Computed values

| Formula | Symmetry | Theory | E_above_hull [meV atom⁻¹] | Mass per unit volume [g/cm3] | Heat of formation with spin-orbit effects included [eV atom⁻¹] |
|---|---|---|---|---|---|
| rhombohedral mercury manganese iodide (HgMn₃I₈) | R3̄m | r²SCAN+U+rVV10 | 15 | 5.51 | -0.689 |